Q: What does GAM give for RaBaSe2 (P4/mmm) ((1+1) SL) (remark: doubtful)?
A: The electron effective mass m* is 0.46 mₑ.

Task: estimate the rev-vdW-DF2 result for In2LaNaCl6 (R3) (remark: doubtful).
Answer: electron effective mass m* 3.35 mₑ

Q: What does r²SCAN+D3(BJ)-ATM give for Bi2SrBaS5 (Cm)?
A: The electron effective mass m* is 0.41 mₑ.

Task: estimate the PBEsol+D3 result for Al2InAs2Sb (P3m1).
Answer: electron effective mass m* 0.06 mₑ

Task: estimate the DFT (PBEsol) result for AlGa2NP2 (Imm2).
Answer: electron effective mass m* 0.11 mₑ

Q: What does r2SCAN meta-GGA give for AlIn4PAs4 (Imm2)?
A: The electron effective mass m* is 0.05 mₑ.

Q: What does DFT (PBEsol) give for TiSiC2 (P3m1) (remark: doubtful)?
A: The electron effective mass m* is 0.26 mₑ.

Q: What does r2SCAN meta-GGA give for MgCa4Te5 (Immm) (remark: doubtful)?
A: The electron effective mass m* is 0.37 mₑ.

Task: estimate the EV93 result for Zn8S3SeTe4 (P3m1).
Answer: electron effective mass m* 0.19 mₑ

Q: What does DFT (PBEsol) give for Mg2CdZnTe2Se2 (Pmm2)?
A: The electron effective mass m* is 0.13 mₑ.

Task: estimate the DFT (PBEsol) result for HfLi2Ca2Se5 (C2/m).
Answer: electron effective mass m* 0.37 mₑ

Q: What does rMGGAC give for YLi2SbTe2Se2 (P2/m) (remark: doubtful)?
A: The electron effective mass m* is 0.37 mₑ.

Q: What does DFT-LDA give for Al2MgSeS2Te (P1)?
A: The electron effective mass m* is 0.29 mₑ.

Q: What does HSE06 hybrid DFT give for Ga2In3PAs4 (Imm2)?
A: The electron effective mass m* is 0.04 mₑ.

Task: estimate the rVV10 result for PbSrO2 (Pmc21).
Answer: electron effective mass m* 0.26 mₑ

Q: What does r²SCAN+D4 give for SrBa4Te5 (R-3m)?
A: The electron effective mass m* is 0.38 mₑ.